Simulation summary

According to HSE06 on r2SCAN geometries, amorphous AlN with one added Ge atom (mean over cells' lowest sites) (remark: not checked against measurements; a learned potential made the glass) has a transition level above valence band (+2/0) of 1.93 eV. At the rev-vdW-DF2 level, cyclo[C(CO)CHCHCHCH](ads) on Ir(100) (remark: this method missed its lab check on binding energies) shows a harmonic free energy of adsorption at 10 Pa (200 °C) of -2.64 eV, a harmonic free energy of adsorption at 10 Pa (300 °C) of -2.34 eV and a harmonic free energy of adsorption at 10 Pa (400 °C) of -2.05 eV.